- bare Al(111), ordered monolayer of the alkyne C8H6 (R-C≡CH → RCC* + ½ H2, R = phenyl), 4.15 molecules per nm², 2 per cell: BEEF-vdW on rev-vdW-DF2 geometries (remark: not checked against measurements; a thicker slab binds a little more weakly) reaction energy per molecule (from the uncoated surface and the gas, negative if favourable) -0.70 eV